We ran HSE06 + SOC on n-type conduction in F2 H1 Na1 in R-3m and found that its Seebeck coefficient at 600 K and a carrier concentration of 1e+18 cm⁻³ is -522 μV/K, its Seebeck coefficient at 600 K and a carrier concentration of 1e+19 cm⁻³ is -326 μV/K and its Seebeck coefficient at 600 K and a carrier concentration of 1e+20 cm⁻³ is -145 μV/K. When monoclinic RuP4 (temp. 300 K) is calculated with DFT-r2SCAN, the lattice thermal conductivity κ_L in the a direction is 21 W m-1 K-1, the b-axis lattice thermal conductivity is 19 W m-1 K-1 and the lattice thermal conductivity κ_l in the c direction is 24 W m-1 K-1.